Computed values

We ran DFT (r2SCAN) on the point defect F_i[0] in ordered PbS0.375Se0.375Te0.25 (Pm) (supercell size: 32 atoms, reference: pure elements) (remark: doubtful: the cells may differ in a second way, such as a distortion that only some of them made, so their differences needn't come from the stated change) and found that its E_form is -2.13 eV.